Computed values

Ba3Y4O9 (space group R32); DFT (r2SCAN); hole effective mass m_h* in the (001) plane 6.5 m_e; m_h* along c 3.0 m_e